{"compound": "As2Se3 glass", "system": "reaction Se-Se + H2 → Se-H + H-Se of one molecule with one Se-Se bond, at one 2.37 Å bond picked for a low product, with the attacked Se bonded to 1 Se and 1 As, and the leaving Se to 1 Se and 1 As at an angle of 97° to the bond, at the transition state", "method": "r²SCAN+rVV10", "remark": "a learned potential made the glass; other bonds change too", "Bader charge of the attacked Se [e]": -0.07, "Bader charge of the leaving Se [e]": -0.31, "Bader charge of the molecule's attacking H [e]": -0.13, "Bader charge of the transferred H [e]": 0.11}
{"compound": "a regular Si-O bond near the interface of SiO2 on the polar faces of Al0.25Ga0.75N", "system": "1.4 Å into the amorphous SiO2 from interface 2, the N face, (000-1), of Al0.25Ga0.75N against SiO2, total charge 0, reaction: Si-O + H2 → Si-H + H-O", "method": "r²SCAN + harmonic transition-state theory", "remark": "one path at one site in one model; the bonds that change differ from those named; the reactants have a lower arrangement; only H's modes are counted; no tunnelling; not checked against measurements", "kinetic isotope effect on the forward rate, hydrogen over deuterium (at 125 °C)": 1.1, "kinetic isotope effect on the forward rate, hydrogen over deuterium (at 400 °C)": 1.5}
{"compound": "manganese replacing nickel at a Σ5 (210)[001] symmetrical tilt boundary in CsCl-structured NiAl", "system": "5.45 solutes per nm² of boundary", "method": "LDA + Landauer transport", "remark": "the same calculation in r2SCAN missed its lab check on pure metals' clean boundaries; the solute changed the boundary's structure; what a magnetic solute adds depends strongly on the functional; may not be converged", "specific resistance of one spin channel alone (spin up) [fΩ m²]": 1.41, "specific resistance of one spin channel alone (spin down) [fΩ m²]": 2.19}
{"compound": "GaAs", "space_group": "F-43m", "system": "ordered alloy with Sn on 1 of 8 Ga sites, neutral Ga7SnAs8 cell of symmetry F-43m, in tension along [111], other stresses relaxed", "method": "r2SCAN meta-GGA", "transverse strain (along [1-10], at 15% tensile strain) [%]": -2.3, "transverse strain (along [1-10], at 16.4% tensile strain) [%]": -2.4, "transverse strain (along [1-10], at 17.5% tensile strain) [%]": -2.4, "transverse strain (along [1-10], at 18.1% tensile strain) [%]": -2.4, "transverse strain (along [1-10], at 18.8% tensile strain) [%]": -2.4, "transverse strain (along [1-10], at 20% tensile strain) [%]": -2.4}
{"compound": "the aqueous cleavage of the Si-Cl bond of Si(SiH3)3-Cl (a cluster model of silicon after a halogen's etch) by HF2⁻", "system": "3 further explicit waters, etchant at 1 mol/L, associative path", "method": "B3LYP-D4/C-PCM", "remark": "this method missed its lab check", "Gibbs energy rise at 25 °C (between the two points that set ωB97M-V's barrier) [kJ/mol]": 36.5}
{"compound": "amorphous InGaZnO4 of low density (5.24 g/cm³)", "system": "O atom (bonded to 1 In, 1 Ga and 1 Zn; 2.89 Å from the defect) at an O vacancy holding two H (charge 0; as two H on metals; the missing O was bonded to 1 In, 1 Ga and 1 Zn; nearest metals Ga at 1.7 Å, Zn at 2.0 Å, In at 2.6 Å, Zn at 3.0 Å and In at 3.6 Å)", "method": "r2SCAN meta-GGA", "remark": "such values missed their lab check; a learned potential made the glass; includes a lasting rearrangement of the glass", "quadrupole coupling C_Q of ¹⁷O [MHz]": -4.20, "field-gradient asymmetry η": 0.81}
{"compound": "a-In–Ga–Zn–O with cation ratio In:Ga:Zn = 10:1:1", "system": "O atom (bonded to 3 In and 1 Ga; 3.94 Å from the defect) at interstitial H (charge +1; as a hydroxyl; nearest metals Zn at 2.5 Å, In at 2.8 Å, In at 2.9 Å, In at 2.9 Å and In at 3.0 Å)", "method": "HSE06 on r²SCAN geometries", "remark": "such values missed their lab check; a learned potential made the glass; the sign means little, as η is near 1", "quadrupole coupling C_Q of ¹⁷O [MHz]": -2.34}
{"compound": "the reaction HCOOH* → HCO* + OH* on Ir(211) precovered with 1.8 CH2CHCH2 per nm²", "system": "1.09 nm² cell", "method": "r²SCAN+rVV10//rev-vdW-DF2", "remark": "not checked against measurements", "reaction energy (each species adsorbed separately) [eV]": -0.82}
{"compound": "near-interfacial H_i defect in an a-ZrO2/a-Al2O3 stack", "system": "within amorphous ZrO2, 5.8 Å off interface 2, attached to 1 O in charge state q = +1, to 2 Zr in charge state q = -1", "method": "HISS", "remark": "one site in one model; a metastable level in HSE06; the H stays a proton, with its electrons on the stack's own atoms; the same calculation in HSE06 missed its lab check", "transition level above valence band of amorphous ZrO2 (0/-1) [eV]": 3.46}
{"compound": "ferroelectric Pca2_1 ZrO2(001) film sandwiched between Mo(110) electrodes under short-circuit conditions", "system": "8 cation planes thick, bcc Mo strained to fit the film, abrupt single-domain model, polarization counted from cubic fluorite, with 1/2 F added for each outermost cation at its top interface, polarized away from the top interface", "method": "LDA on r²SCAN+rVV10 geometries", "remark": "not checked against measurements; includes any change in the interface's reconstruction", "energy change from the stoichiometric interface (relative to F2 at 0 K, uncorrected) [eV per F added]": -4.12}
{"compound": "polar orthorhombic (Pca21) HfO2 with Sc on 6.25% of the cation sites and P on 6.25% of the cation sites", "system": "stress-free, one quasi-random Hf28Sc2P2O64 cell, uniform polarization reversal with oxygen crossing the cation planes, through Pbcm", "method": "r2SCAN meta-GGA", "remark": "the same calculation in r2SCAN+rVV10 missed its lab check; real films switch at far lower fields", "intrinsic coercive field from the path's steepest slope (forward) [MV/cm]": 39.4, "intrinsic coercive field from the path's steepest slope (backward) [MV/cm]": 44.0}
{"compound": "short-circuited metal-insulator-metal stack (metal: Mo(110), insulator: wurtzite Al0.67Sc0.33N(0001))", "system": "8 cation planes thick, ordered alloy with zigzag chains of the rarer cation, bcc Mo strained to fit the film, single domain, with 1/3 O added for each outermost cation at its top interface, polarized away from the top interface", "method": "TASK on r²SCAN+rVV10 geometries", "remark": "not checked against measurements; an interface reacted", "shift of the top interface's electron barrier from the stoichiometric interface's [eV]": 0.41}